{"compound": "Si: the Si(001) surface with 2 As and 4 H added, structure ecf54d", "method": "PBEsol", "energy relative to the initial configuration [eV]": -0.51}